DFT results

At the r²SCAN+rVV10 level, Na5O2 (R-3m) shows a volume of 18.0 Å³/atom.

At the r²SCAN, of the electrons alone, at long wavelengths level, PaCsB2O6 (Pmn21) shows an index of refraction of 1.733 and a refractive index anisotropy (Δn) of 0.036.